Calculated properties

C3 N1 Ti4 (Pm-3m); DFT (r2SCAN); resistivity at 300 K 15.2 μΩ cm
ordered Cu3Al0.5Ga0.5 (P-6m2); DFT (PBEsol); resistivity at 300 K 4.7 μΩ cm
WRuNi2 (I-4m2); DFT (r2SCAN); resistivity at 300 K 19.4 μΩ cm
C1 Sc6 Sn2 (P-3m1); DFT (r2SCAN); resistivity at 300 K 78.8 μΩ cm